Computed values

When ZrTaC$_{2}$ [No. 156] is calculated with GGA-PBEsol, the volume per atom is 11.8 Å³ per atom.

We ran GGA-PBEsol on WS$_{3}$ [No. 74] (+2% isotropic strain within the (010) plane) and found that its distance from W to its farthest first-shell neighbor is 2.385 Å and its out-of-plane strain ε$_{⊥}$ for the (010) orientation is -1.050 %.